Calculated properties

compound, symmetry, case, functional, remark, surface energy [J/m²], experiment
PdAuSn8, C222, "(010) slab, 11.5 Å thin film", r²SCAN, doubtful: it includes the strain energy of another functional's geometry, 0.42, -
FeCoNi, P3m1, "(11-20) slab, 3.8 Å thin film", PET-OMat-S (machine-learned potential), -, 2.36, -
CoPd, Pmmn, "(100) slab, 5.3 Å thin film", GGA-PBEsol, -, 2.13, -
CoPt2Ni, Pmmm, "(110) slab, 8.6 Å thin film", MACE-MPA-0 (machine-learned potential), -, 1.77, -
orthorhombic TiNiSi, Pnma, "(100) surface, 12.3 Å film", MACE-MPA-0 (machine-learned potential), -, 2.66, -
rock-salt barium sulfide, -, "(110) slab, 6.7 Å thin film", PET-OMat-S (machine-learned potential), -, 0.70, -
hcp Co, P63/mmc, "(0001) surface, 18.1 Å film", SevenNet-0 (machine-learned potential), -, 1.82, "Co (β (HCP), P63/mmc): mean surface energy 2.1 J/m²"
In6Al, C2/m, "(100) slab, 17.5 Å thin film", PET-MAD-S 1.6 (machine-learned potential), -, 0.36, -
WCu5, P6322, "(10-10) slab, 3.9 Å thin film", GGA-PBE, doubtful: it includes the strain energy of another functional's geometry, 1.67, -
chalcopyrite copper indium telluride, -, "(110) slab, 4.4 Å thin film", GGA-PBEsol, -, 0.33, -
w-boron nitride, -, "(11-20) slab, 5.1 Å thin film", GGA-PBEsol, doubtful: it includes the strain energy of another functional's geometry, 2.42, -
ordered Zr0.5Hf0.5O2, P21/m, "(010) slab, 3.4 Å thin film", MS2, doubtful: it includes the strain energy of another functional's geometry, 1.08, -
Lu2PBi, R-3m, "(11-20) slab, 6.0 Å thin film", GGA-PBEsol, -, 1.34, -
PtCoGeSi, P4mm, "(110) slab, 7.0 Å thin film", LDA, doubtful: it includes the strain energy of another functional's geometry, 1.11, -
hexagonal cadmium telluride, P63mc, "(10-10) slab, 15.9 Å thin film", GGA-PBEsol, -, 0.24, -
rock-salt thallium bromide, -, "(110) slab, 18.6 Å thin film", GGA-PBEsol, -, 0.17, -